{"formula": "amorphous InGaZnO4 of low density (4.75 g/cm³)", "case": "O vacancy (charge +1; the missing O was bonded to 2 In and 1 Zn; nearest metals In at 2.1 Å, Zn at 2.4 Å, Zn at 2.8 Å, Zn at 3.7 Å and Ga at 4.0 Å)", "xc": "HSE06", "remark": "not checked against measurements; a learned potential made the glass", "energy measured from the midpoint of the two neighbouring charge states' energies (never thermodynamically stable if positive) [eV]": 0.14}
{"formula": "a-In–Ga–Zn–O with cation ratio In:Ga:Zn = 2:1:1", "case": "O vacancy holding one H (charge 0; as H on metal; the missing O was bonded to 2 In and 1 Ga; nearest metals In at 1.7 Å, Ga at 2.0 Å, In at 2.2 Å, Zn at 3.8 Å and In at 3.9 Å)", "xc": "HSE06", "remark": "not checked against measurements; a learned potential made the glass; it may ionize in a larger cell", "energy measured from the midpoint of the two neighbouring charge states' energies (never thermodynamically stable if positive) [eV]": 0.83}